r2SCAN+rVV10 run on Pca2_1 ZrO2 (011) slab in vacuum (8 cation layers), c as the polar axis, 2 O removed from each side per 38 Å² cell, 2 F added for every O removed (remark: not checked against measurements; it may have no barrier to the lower form; only metastable) finished: mean metal–ligand bond distance ⟨d⟩ in metal layer 7 numbered from the positive polar face = 2.130 Å, mean metal–ligand bond distance ⟨d⟩ in metal layer 8 numbered from the positive polar face = 2.060 Å
r2SCAN+rVV10 run on Pca2_1 Hf0.5Zr0.5O2 (011) slab in vacuum (8 cation layers), (1×2) slab polarized along c, alternating planes of hafnium and zirconium, 1 O²⁻ per 75 Å² cell taken from the negative face and placed on the positive face (remark: not checked against measurements) finished: mean metal–ligand bond distance ⟨d⟩ in metal layer 7 numbered from the positive polar face = 2.131 Å, mean metal–ligand bond distance ⟨d⟩ in metal layer 8 numbered from the positive polar face = 2.065 Å
r2SCAN+rVV10 run on Pca2_1 HfO2 (001) slab in vacuum (8 cation layers), [001] polar axis, 1×2 in-plane supercell, 1 extra O²⁻ on the positive surface and 1 missing from the negative surface per 52 Å² (remark: not checked against measurements) finished: mean metal–ligand bond distance ⟨d⟩ in metal layer 7 numbered from the positive polar face = 2.130 Å, mean metal–ligand bond distance ⟨d⟩ in metal layer 8 numbered from the positive polar face = 2.069 Å